At the HSE06 level, Al_In + H near the interface of amorphous HfO2 on amorphous In3GaZn2O8 (at a depth of 1.5 Å in amorphous In3GaZn2O8 from interface 1) (remark: one site in one model; the glass itself may hold the carrier; the passivant doesn't stay bonded at the defect; includes a wider rearrangement of the stack; its depth differs with its charge; this method missed its lab check) shows a (+3/+1) charge transition level above the VBM of amorphous In3GaZn2O8 of 0.30 eV.

According to TASK, O vacancy near the amorphous Al2O3/amorphous In3GaZn2O8 interface (layer: amorphous In3GaZn2O8, distance from interface 1: 0.1 Å, bonded atoms: 1 Al + 1 Ga + 1 In) (remark: one site in one model; one charge is only metastable; a lower structure may be missing; the same calculation in HSE06 missed its lab check) has a (+2/+1) charge transition level above the VBM of amorphous In3GaZn2O8 of 3.08 eV.